First-principles data

* slab model of the orthorhombic Pca21 Hf0.5Zr0.5O2 (100) surface (free-standing, 6 cation layers), polar axis c, Hf and Zr in alternate planes, 1×2 cell, bare, doped with 1 Sr for Hf and 1 O vacancy per 51 Å² cell, dopants in the second cation layer at the face with the lower vacuum level before doping: r2SCAN on r2SCAN+rVV10 geometries (remark: the same calculation in r2SCAN+rVV10 missed its lab check; includes a lasting rearrangement of the host) segregation energy from the film's middle (negative if favorable) -0.639 eV per Sr